DFT results

Task: estimate the the Bethe-Salpeter equation (on r2SCAN's bands) result for NaLi2VO4 (space group I-42m) (gap: G0W0).
Answer: BSE binding energy of the lowest singlet exciton 2.587 eV, energy of the first bright exciton relative to the lowest singlet exciton 320 meV, energy spacing from the lowest singlet exciton (S1) to the first nondark one 320 meV, total oscillator strength f_tot of the first bright exciton 0.86 per nm³, lowest bright exciton oscillator strength for optimally polarised light 1.3 per nm³ and energy of the lowest singlet exciton relative to the lowest triplet 328.5 meV

Q: What does derived from perturbation theory for the dielectric response (r2SCAN) give for Tl2PbSiTe4 (space group I-42m)?
A: The greatest of the three principal refractive indices is 3.69 and the mean Born dynamical charge on Tl is 2.38 e.

Q: What does r2SCAN+D4 give for AsTeI (space group P3m1)?
A: The total magnetic moment per atom is 0.0 μ_B/atom.

Task: estimate the PET-OMAD, Reuss's bound at 300 K (on a structure that the potential relaxed and DFT didn't) result for Ca3PdAu2Zn3 (space group P-62m).
Answer: Reuss-averaged bulk modulus BR at 300 K (ML potential) 56 GPa

Q: What does r2SCAN with the coupling to phonons give for Zr4TcOs3 (space group Im-3m)?
A: The Sommerfeld constant γ from r2SCAN is 5.08 mJ/(mol K²).

Q: What does r2SCAN+rVV10 give for Zr2CuSb3 (space group P-4m2)?
A: The crystal density is 7.72 g/cc, the energy above the convex hull of competing phases is 69 meV atom⁻¹, the cohesion energy is 4.63 eV/atom and the total density of states (TDOS) at EF is 0.46 per eV per atom.

Task: estimate the r²SCAN result for Co2NiBe2B (space group Cmcm).
Answer: crystal density 7.04 g/cc and total density of states (TDOS) at EF 0.26 per eV per atom

Q: What does r²SCAN give for CaZn2AsP (space group P2/m)?
A: The electron effective mass for density of states calculations is 0.50 m_0, the lightest principal electron mass is 0.22 m_0, the largest principal value of the conduction-band effective mass tensor is 1.27 m_0, the vertical energy gap from the conduction band edge to the next band up is 0.15 eV, the DOS effective mass md* for holes is 0.55 m_0 and the mh* along the lightest direction is 0.28 m_0.

Task: estimate the r2SCAN, of the electrons alone result for PbI2 (space group C2/m).
Answer: refr. index 2.501 and optical birefringence 0.218
In experiments on PbI2 (P-3m1), the refractive index is 2.7.

Task: estimate the isotropic Eliashberg theory in PBEsol result for NaGaSi (space group P4/nmm).
Answer: isotropic Eliashberg Tc 0.3 K

Task: estimate the HSE06 result for Cs2Bi2Al2O7 (space group P-3m1).
Answer: formation enthalpy -2.1 eV/atom

Task: estimate the PET-OMat, quasi-harmonic to first order (on a structure that the potential relaxed and DFT didn't) result for K2LiVF6 (space group Fm-3m).
Answer: MLIP-predicted CLTE at T = 300 K, averaged over the three axes 42.1 ×10⁻⁶ K⁻¹, average Grüneisen parameter at 300 K from a machine-learning potential 1.96, MLIP-predicted coefficient of thermal expansion αa at 300 K 42.1 ×10⁻⁶ K⁻¹, b-axis CTE at 300 K (ML potential) 42.1 ×10⁻⁶ K⁻¹ and thermal expansion coefficient along the c axis at 300 K from a machine-learned potential 42.1 ×10⁻⁶ K⁻¹

Task: estimate the phonons alone in r2SCAN, at 300 K result for BaSrCu2 (space group P-6m2).
Answer: r2SCAN electron mean free path at 300 K 11.3 nm

Task: estimate the r2SCAN+rVV10 result for TlPbTe2F2 (space group P2_1/m).
Answer: formation enthalpy -1.3 eV/atom

Task: estimate the r²SCAN result for AgBC4N4 (space group P-43m).
Answer: optical permittivity ε_opt 2.44, lowest optical phonon frequency at Γ 39 1/cm and highest zone-centre phonon wavenumber with the longitudinal-optical (LO) correction 2321 1/cm

Q: What does r2SCAN+rVV10 give for Chevrel-phase LaMo6Se8?
A: The signed spin polarisation of the current (majority +, minority −) is 0.0 %, the Fermi velocity (RMS average) is 1.21 10⁵ m/s, the minimum plasma energy ħω_p over all directions is 0.88 eV, the resistivity–mean free path product is 51.9 10⁻¹⁶ Ω m², the ρλ along the best axis is 30.2 10⁻¹⁶ Ω m² and the resistivity scaling figure of merit ρ0 × λ (worst axis) is 80.9 10⁻¹⁶ Ω m².